(100) intermetallic ZrIrPtZn surface (I-4m2, #119), film 6.1 angstroms in thickness | r2SCAN | surface energy: 2.22 J/m2